Crystal & System & Theory & Remark & Result \\
\hline
GaF$_{3}$(01$\bar{1}$2) at its fivefold site & reaction Ga(NMe3)* + NMe3(g) → Ga(NMe3)2* at a top Ga atom (originally bonded to 5 F), surface area of 2.01 nm² per cell & ωB97M-V//r2SCAN+rVV10 & not checked against measurements; a state may be metastable & reaction energy of the ligand uptake step 0.72 eV \\
reaction HfH(cyclo[CCHCHCHCH])(NH)* → Hf(cyclo[CCHCHCHCH])(NH)* + H* on Hf/N-terminated HfN(100) & - & harmonic transition-state theory on r2SCAN+rVV10//rev-vdW-DF2 & the same calculation in rev-vdW-DF2 missed its lab check on barriers & log10 of the forward rate constant in s⁻¹ at 200 °C 0.9; log10 of the forward rate constant in s⁻¹ at 300 °C 3.1; log10 of the forward rate constant in s⁻¹ at 400 °C 4.7; common logarithm of the rate constant of the back reaction in s⁻¹ per site, at 300 °C and unit coverages 9.7 \\